H transfer to the surface (SiH$_2$Cl$_2$* → SiHCl$_2$* + H*) on the Si-terminated TaSi$_2$(10-12) slab with a preadsorbed Ta layer of 17.7 atoms nm⁻², 1.53 nm² cell / RPBE//rev-vdW-DF2 (remark: the layer has a lower arrangement that the search missed; the barrier may be far too high, as the path may not begin at the reactant's lowest pose; the saddle is mainly another motion than the bond's breaking; the clean surface's value is doubtful; further bonds break past the saddle; it binds differently on the clean surface) / ΔE$_a$,app (covered − clean), with gas-phase reference states -0.02 eV